formula & case & method & remark & magnitude of the difference between its faces' vacuum levels [eV] \\
\hline
free-standing ZrO$_{2}$ slab (parent phase: cubic Fm-3m, orientation: (100), cation layers: 6) & H$_{2}$O uptake: 2 per 26 Å² per face & PBEsol on r2SCAN+rVV10 geometries & not checked against measurements; the film left that phase as it relaxed, and what it became depends on the search; sensitive to the arrangement of H & 0.04 \\